With DFT-r2SCAN, we obtain for B4HfNi (space group Pbam) a reflectance (450 nm) of 37 %, a reflectance (550 nm) of 43 %, a reflectance (633 nm) of 47 % and a reflectance (650 nm) of 48 %.

Calculations on AgBa2Bi3Pt4 (space group P-4m2) with r2SCAN+rVV10 yield a reflectance (450 nm) of 43 %, a reflectance (550 nm) of 53 %, a reflectance (633 nm) of 51 % and a reflectance (650 nm) of 51 %.

Calculations on TlAuSnTe2 (space group P2/c) with r2SCAN+rVV10 yield a reflectance (450 nm) of 49 %, a reflectance (550 nm) of 48 %, a reflectance (633 nm) of 48 % and a reflectance (650 nm) of 48 %.

With DFT-r2SCAN, we obtain for YRh3Ga2 (space group P6/mmm) a reflectance (450 nm) of 46 %, a reflectance (550 nm) of 67 %, a reflectance (633 nm) of 64 % and a reflectance (650 nm) of 63 %.

With DFT-r2SCAN, we obtain for Ag2Au8Bi (space group C2/m) a reflectance (450 nm) of 54 %, a reflectance (550 nm) of 63 %, a reflectance (633 nm) of 73 % and a reflectance (650 nm) of 74 %.

With DFT-r2SCAN, we obtain for La6Ni6P17 (space group I-43m) a reflectance (450 nm) of 44 %, a reflectance (550 nm) of 50 %, a reflectance (633 nm) of 46 % and a reflectance (650 nm) of 45 %.

With DFT-r2SCAN, we obtain for Co7Pd (space group P-6m2) a reflectance (450 nm) of 69 %, a reflectance (550 nm) of 69 %, a reflectance (633 nm) of 68 % and a reflectance (650 nm) of 67 %.

With DFT-r2SCAN, we obtain for GaPt2Zr2 (space group C2/c) a reflectance (450 nm) of 47 %, a reflectance (550 nm) of 50 %, a reflectance (633 nm) of 57 % and a reflectance (650 nm) of 58 %.

Calculations on Pd6Ag5Sb (space group Immm) with DFT-r2SCAN yield a reflectance (450 nm) of 52 %, a reflectance (550 nm) of 60 %, a reflectance (633 nm) of 63 % and a reflectance (650 nm) of 64 %.

Calculations on N4Nb2Y (space group Cmcm) with DFT-r2SCAN yield a reflectance (450 nm) of 35 %, a reflectance (550 nm) of 37 %, a reflectance (633 nm) of 33 % and a reflectance (650 nm) of 32 %.

With DFT-r2SCAN, we obtain for Ca2La2Ru (space group P4/mmm) a reflectance (450 nm) of 48 %, a reflectance (550 nm) of 59 %, a reflectance (633 nm) of 60 % and a reflectance (650 nm) of 60 %.

Calculations on BaGa3Mg9 (space group C2/m) with DFT-r2SCAN yield a reflectance (450 nm) of 76 %, a reflectance (550 nm) of 76 %, a reflectance (633 nm) of 76 % and a reflectance (650 nm) of 76 %.

With DFT-r2SCAN, we obtain for LaPdZn11 (space group C2/m) a reflectance (450 nm) of 66 %, a reflectance (550 nm) of 68 %, a reflectance (633 nm) of 66 % and a reflectance (650 nm) of 66 %.

With DFT-r2SCAN, we obtain for AgCuNi2Sc4 (space group R-3m) a reflectance (450 nm) of 36 %, a reflectance (550 nm) of 41 %, a reflectance (633 nm) of 37 % and a reflectance (650 nm) of 37 %.

With DFT-r2SCAN, we obtain for IrMg4Pd3 (space group P4/mmm) a reflectance (450 nm) of 60 %, a reflectance (550 nm) of 63 %, a reflectance (633 nm) of 67 % and a reflectance (650 nm) of 67 %.

Calculations on Ba6GeSn2 (space group P-62m) with DFT-r2SCAN yield a reflectance (450 nm) of 44 %, a reflectance (550 nm) of 43 %, a reflectance (633 nm) of 45 % and a reflectance (650 nm) of 47 %.

With r2SCAN+rVV10, we obtain for Bi2FeGd6 (space group P-62m) a reflectance (450 nm) of 42 %, a reflectance (550 nm) of 41 %, a reflectance (633 nm) of 42 % and a reflectance (650 nm) of 42 %.

With DFT-r2SCAN, we obtain for AgS8Ti4 (space group C2/m) a reflectance (450 nm) of 26 %, a reflectance (550 nm) of 38 %, a reflectance (633 nm) of 33 % and a reflectance (650 nm) of 34 %.

Calculations on BaSi4Y (space group Pbam) with DFT-r2SCAN yield a reflectance (450 nm) of 45 %, a reflectance (550 nm) of 48 %, a reflectance (633 nm) of 54 % and a reflectance (650 nm) of 55 %.

Calculations on Cu3FePd4 (space group P4/mmm) with DFT-r2SCAN yield a reflectance (450 nm) of 61 %, a reflectance (550 nm) of 68 %, a reflectance (633 nm) of 71 % and a reflectance (650 nm) of 71 %.

Calculations on C2Cr3Mo2 (space group C2/m) with DFT-r2SCAN yield a reflectance (450 nm) of 57 %, a reflectance (550 nm) of 59 %, a reflectance (633 nm) of 60 % and a reflectance (650 nm) of 60 %.

With DFT-r2SCAN, we obtain for Au2GeZr (space group P4/mmm) a reflectance (450 nm) of 56 %, a reflectance (550 nm) of 58 %, a reflectance (633 nm) of 58 % and a reflectance (650 nm) of 57 %.

Calculations on Sr2Pd4SnAs3 (space group P-4m2) with DFT-r2SCAN yield a reflectance (450 nm) of 22 %, a reflectance (550 nm) of 54 %, a reflectance (633 nm) of 61 % and a reflectance (650 nm) of 62 %.

With DFT-r2SCAN, we obtain for B2IrNb2 (space group P4/mbm) a reflectance (450 nm) of 49 %, a reflectance (550 nm) of 50 %, a reflectance (633 nm) of 50 % and a reflectance (650 nm) of 51 %.